DFT results

the aqueous cleavage of the Si-O bond of SiF3-OGa(OH)2(H2O) (a cluster model of a silicate of Ga) by OH⁻, 3 further explicit waters, etchant at 1 mol/L, associative path
functional: ωB97M-V/C-PCM//B3LYP-D4
remark: this method missed its lab check; the change with temperature is unreliable; the vibrations don't confirm a saddle; the metal has fewer neighbors than in many solids, so may react far more easily than its film; the metal may hold too few waters; forms with a further bridge, which can be much lower, were left out
common logarithm of the transition-state theory (TST) rate per bond per second in 1 molar etchant at 80 °C: 7.9